DFT results

Calculations on the band of the Si-B stretch of BH2 bonded to two Si (mixed with the motion of the slab's own bonds; the lower in wavenumber of 2 such; one mode per cell) at the reacting site after the step BH3(g) + H* → BH2* + H2(g) (at a surface Si atom) on H-covered Si(001)-2×1 (2.4 nm² cell) with rev-vdW-DF2 (remark: the product may have lower forms) yield a mean length of the stretching bonds of 2.095 Å.
With r2SCAN+rVV10, we obtain for the band of the Si-O stretch of OH bonded to Si (mixed with the bend of OH bonded to Si; motion of the slab's own bonds; the higher in wavenumber of 2 such; one mode per cell) at the reacting site after the step O-H* + O-HfCl3* → (O)2HfCl2* + HCl (earlier: HfCl4 binds at O-H and loses Cl as HCl) on a-SiO<sub>2</sub> terminated by OH at an areal density of 4.1 nm⁻² (1.5 nm² cell) (remark: one small patch, and a learned potential made the glass; the product may have lower forms) a mean length of the stretching bonds of 1.606 Å, a Cartesian force constant between the bond's two atoms (along the bond) of 29.6 eV/Å² and a share of the named motion in the band of 30 %.